Simulation summary

formula	symmetry	system	method	remark	result
La2Cu3	#63	(010) facet	the study of adsorption in HSE06 (starting from r2SCAN's structures)	-	adsorption energy of H by HSE06 -0.558 eV
Ba2YBiO6	R-3	(11-20) surface	the study of adsorption in HSE06 (starting from r2SCAN's structures)	-	adsorption energy of H by HSE06 -2.10 eV
Ta2WRe	#225	(110) facet	the study of adsorption in HSE06 (starting from r2SCAN's structures)	-	adsorption energy of H by HSE06 -1.187 eV
Hf4N3	#160	(10-17) facet	the study of adsorption in HSE06 (starting from r2SCAN's structures)	on one of two sides that nearly tie	adsorption energy of H by HSE06 -1.16 eV
SmNiSb2	P4/nmm	(001) surface	the study of adsorption in HSE06 (starting from r2SCAN's structures)	on one of two sides that nearly tie	adsorption energy of H by HSE06 -0.06 eV; adsorption energy of H less that of Cl by HSE06 2.23 eV
Zr6N5	#12	(131) facet	the study of adsorption in HSE06 (starting from r2SCAN's structures)	-	adsorption energy of H by HSE06 -0.59 eV; adsorption energy of Cl by HSE06 -2.32 eV; adsorption energy of H less that of Cl by HSE06 1.73 eV
Ca3C3Cl2	#63	(130) facet	the study of adsorption in HSE06 (starting from r2SCAN's structures)	at this coverage	adsorption energy of H by HSE06 0.41 eV
Mg2BiN	#166	(0001) facet	the study of adsorption in HSE06 (starting from r2SCAN+rVV10's structures)	-	adsorption energy of H by HSE06 -0.38 eV
ScAlCO	R-3m	(01-12) surface	the study of adsorption in HSE06 (starting from r2SCAN's structures)	at this coverage	adsorption energy of H by HSE06 -0.18 eV
Hf2GeAs3	#115	(001) facet	the study of adsorption in HSE06 (starting from r2SCAN's structures)	-	adsorption energy of H by HSE06 -0.48 eV; adsorption energy of N by HSE06 0.63 eV
ilmenite-type MgSnO3	R-3	(01-12) surface	the study of adsorption in HSE06 (starting from r2SCAN+rVV10's structures)	-	adsorption energy of H by HSE06 -0.75 eV
wurtzite ZnS	#186	(11-20) facet, slab: large	the study of adsorption in HSE06 (starting from r2SCAN's structures)	-	adsorption energy of H by HSE06 1.93 eV
HgBeS2	#122	(110) facet	the study of adsorption in HSE06 (starting from r2SCAN's structures)	-	adsorption energy of H by HSE06 0.94 eV
BiCuTe	#12	(100) facet	the study of adsorption in HSE06 (starting from r2SCAN+rVV10's structures)	-	adsorption energy of H by HSE06 0.59 eV; adsorption energy of Cl by HSE06 -0.32 eV; adsorption energy of H less that of Cl by HSE06 0.91 eV
MgIn2Te4	#82	(110) facet	the study of adsorption in HSE06 (starting from r2SCAN's structures)	-	adsorption energy of H by HSE06 0.58 eV
NiIrSi	#62	(210) facet	the study of adsorption in HSE06 (starting from r2SCAN's structures)	-	adsorption energy of H by HSE06 -0.76 eV; adsorption energy of CO by HSE06 -2.181 eV; adsorption energy of H less that of CO by HSE06 1.42 eV
ScNi4P3	#38	(001) facet	the study of adsorption in HSE06 (starting from r2SCAN's structures)	-	adsorption energy of H by HSE06 -0.669 eV; adsorption energy of CO by HSE06 -1.29 eV; adsorption energy of H less that of CO by HSE06 0.62 eV
Cs2HfF6	#164	(0001) facet	the study of adsorption in HSE06 (starting from r2SCAN+rVV10's structures)	-	adsorption energy of H by HSE06 2.28 eV
ε-TaN	#189	(10-11) facet	the study of adsorption in HSE06 (starting from r2SCAN's structures)	-	adsorption energy of H by HSE06 -1.042 eV
TaNb2Au	#40	(110) facet	the study of adsorption in HSE06 (starting from r2SCAN's structures)	-	adsorption energy of H by HSE06 -1.19 eV; adsorption energy of CH3 by HSE06 -0.25 eV; adsorption energy of H less that of CH3 by HSE06 -0.94 eV
RbMo6Se7	#148	(10-11) facet	the study of adsorption in HSE06 (starting from r2SCAN's structures)	at this coverage	adsorption energy of H by HSE06 0.00 eV; adsorption energy of OH by HSE06 0.389 eV; adsorption energy of H less that of OH by HSE06 -0.39 eV
Ti5N4	#87	(001) facet	the study of adsorption in HSE06 (starting from r2SCAN's structures)	-	adsorption energy of H by HSE06 -0.627 eV
scheelite-type PrAsO4	-	(001) facet, slab: large	the study of adsorption in HSE06 (starting from r2SCAN's structures)	-	adsorption energy of H by HSE06 0.904 eV
Ti5Nb3	#25	(001) facet	the study of adsorption in HSE06 (starting from r2SCAN's structures)	-	adsorption energy of H by HSE06 -0.862 eV